Computed values

At the r2SCAN+rVV10 level, triclinic C19H12N2O2S (P-1, No. 2) shows a hole mass (at 9° from [101]) of 2.7 m_e, a hole mass (at 21° from [10−1]) of 10 m_e and a hole mass (at 4° from the normal to the ac plane) of 42 m_e.
According to r2SCAN+rVV10, monoclinic C5H7Cl2NO2 (P21/c, No. 14) has a hole mass (at 12° from a) of 3.1 m_e, a hole mass (at 12° from the normal to the ab plane) of 9.1 m_e and a hole mass (along b) of 18 m_e.
At the r2SCAN level, 6H-perovskite Ru2BiBa3O9 shows a hole mass (at 22° from [10−1]) of 7.1 m_e, a hole mass (at 24° from [101]) of 15 m_e and a hole mass (along b) of 22 m_e.
At the r2SCAN+rVV10 level, triclinic Tc12NaBr25 (P-1, No. 2) shows a hole mass (at 2° from a) of 1.4 m_e and a hole mass (at 5° from b) of 33 m_e.